DFT results

Q: What does CHGNet 0.3.0 (machine-learned potential) give for monoclinic Nb2O10TaV [Pm, monoclinic] (under uniaxial strain of -1% in the [100] direction)?
A: The ΔE vs. the undeformed cell is 0.512 meV atom⁻¹ and the σ (uniaxial, tension positive) is -1.193 GPa.

Q: What does DFT (LDA) give for tetragonal HfO4Zr [P-4m2, tetragonal] (biaxially strained by -0.75% in the (001) plane)?
A: The ΔE vs. the undeformed cell is 2.660 meV atom⁻¹ and the mean in-plane stress σ∥ (positive = tensile) is -4.844 GPa.